Calculated properties

formula	space group	experimental value	theory	result
tetragonal AsO4Sc	I41/a, #88	-	r2SCAN	density 4.93 g/cm³; energy above the lowest-energy combination of other phases 9 meV atom⁻¹; atomization energy per atom 5.47 eV per atom
orthorhombic Au2Ni2Se5	Pca21, #29	-	r2SCAN+rVV10	density 8.99 g/cm³; energy above the lowest-energy combination of other phases 67 meV atom⁻¹; atomization energy per atom 3.62 eV per atom; total density of states (TDOS) at EF 0.18 per eV per atom
monoclinic Al2O6ScY	C2/c, #15	-	r2SCAN	density 4.03 g/cm³; energy above the lowest-energy combination of other phases 25 meV atom⁻¹; atomization energy per atom 6.84 eV per atom
trigonal CoNi3Sn4	P-3m1, #164	-	r2SCAN	density 8.69 g/cm³; energy above the lowest-energy combination of other phases 45 meV atom⁻¹; atomization energy per atom 4.04 eV per atom; total density of states (TDOS) at EF 0.52 per eV per atom
orthorhombic O4Sr2	Cmcm, #63	O4Sr2 (I4/mmm): density = 4.78 g/cm³	r2SCAN	density 4.13 g/cm³; energy above the lowest-energy combination of other phases 227 meV atom⁻¹; atomization energy per atom 4.36 eV per atom
tetragonal AgCr	P4/nmm, #129	-	r2SCAN	density 8.69 g/cm³; energy above the lowest-energy combination of other phases 31 meV atom⁻¹; atomization energy per atom 3.15 eV per atom; total density of states (TDOS) at EF 0.22 per eV per atom
orthorhombic Mg2N4SiZn2	Pbca, #61	-	r2SCAN+rVV10	density 4.32 g/cm³; energy above the lowest-energy combination of other phases 53 meV atom⁻¹; atomization energy per atom 4.24 eV per atom
triclinic Se3Si2	P1, #1	-	r2SCAN+rVV10	density 3.43 g/cm³; energy above the lowest-energy combination of other phases 16 meV atom⁻¹; atomization energy per atom 3.99 eV per atom
triclinic Ca4TiSi4O14·5H2O	P1, #1	-	r2SCAN+rVV10	density 2.80 g/cm³; energy above the lowest-energy combination of other phases 47 meV atom⁻¹; atomization energy per atom 5.31 eV per atom
rhombohedral AlH4NNa4	R3m, #160	-	r2SCAN+rVV10	density 1.86 g/cm³; energy above the lowest-energy combination of other phases 47 meV atom⁻¹; atomization energy per atom 2.77 eV per atom
orthorhombic AuFeSe3Zn	P21212, #18	-	r2SCAN+rVV10	density 6.76 g/cm³; energy above the lowest-energy combination of other phases 50 meV atom⁻¹; atomization energy per atom 3.48 eV per atom; total density of states (TDOS) at EF 0.03 per eV per atom
orthorhombic BY	Cmcm, #63	-	r2SCAN	density 4.52 g/cm³; atomization energy per atom 5.59 eV per atom; total density of states (TDOS) at EF 0.463 per eV per atom
CoTe2	P-3m1	CoTe2 (marcasite, Pnnm): density = 8 g/cm³ (from X-ray cell), cohesive energy = 3.1 eV per atom (atomization enthalpy at 298 K, emf cell)	r2SCAN+rVV10	density 7.74 g/cm³; atomization energy per atom 3.50 eV per atom; total density of states (TDOS) at EF 0.445 per eV per atom
Ag2OF	Cmcm	-	r2SCAN	density 7.26 g/cm³; energy above the lowest-energy combination of other phases 14 meV atom⁻¹; atomization energy per atom 3.01 eV per atom
brookite TiO2	Pbca	density = 4.1 g/cm³ (brookite); TiO2 (tetragonal): cohesive energy = 1905 kJ/mol (atomization energy at 0 K)	r2SCAN+rVV10	density 4.15 g/cm³; atomization energy per atom 6.91 eV per atom
orthorhombic S5Sb2Zn2	Cmc21, #36	-	r2SCAN+rVV10	density 4.29 g/cm³; energy above the lowest-energy combination of other phases 60 meV atom⁻¹; atomization energy per atom 3.25 eV per atom